Calculated properties

Q: What does PBE give for C6Hf2Ni21 (space group Fm-3m)?
A: The maximum atom-resolved spin moment is 0.000 Bohr magnetons.